crystal  symmetry  case  functional  result
BeHgS2  R3m  -  r2SCAN  volume 19.6 Å³/atom
chalcopyrite-type CuPN₂  -  Al dopant on a Cu site (Al_Cu), sublattice concentration 1/8  r2SCAN  theoretical widest gap near the Fermi level 1.256 eV; theoretical gap between filled and empty levels 0.000 eV